Simulation summary

ruthenium (space group P6_3/mmc), chlorine-fluorine complex with each atom occupying its own ruthenium vacancy in an off-centre position, 96 sites, Cl–F distance 2.58 Å, site-to-site distance 2.71 Å, zero shared host neighbours, Cl 4-fold and F 3-fold coordinated by Ru | r²SCAN | change in the relaxation volume on pairing -1.3 Å³ | largest displacement of a host atom 0.11 Å | Bader charge of Cl -0.49 e | shortest Cl-Ru distance 2.38 Å | displacement of Cl off the lattice site 0.86 Å | Bader charge of F -0.70 e
molybdenum (space group Im-3m), substitutional Cu-Cl pair (both on Mo sites), supercell size 108 sites, actual separation 2.60 Å, lattice-site separation 2.73 Å, 1 shared neighboring host atom | r²SCAN | change in the relaxation volume on pairing 1.8 Å³ | largest displacement of a host atom 0.07 Å | Bader charge of Cu -0.34 e | shortest Cu-Mo distance 2.57 Å | displacement of Cu off the lattice site 0.24 Å | Bader charge of Cl -0.76 e
copper dialuminide (space group I4/mcm), defect pair of interstitial oxygen and off-center chlorine substituting for aluminum, 96-site supercell of the θ phase, d(Cl–O) = 2.80 Å, 1 host atom adjacent to both, CN(Cl–Al) = 3, CN(O–Al) = 3 | r²SCAN | change in the relaxation volume on pairing 1.5 Å³ | largest displacement of a host atom 0.52 Å | Bader charge of Cl -1.03 e | shortest Cl-Al distance 2.34 Å | displacement of Cl off the lattice site 1.41 Å | Bader charge of O -1.73 e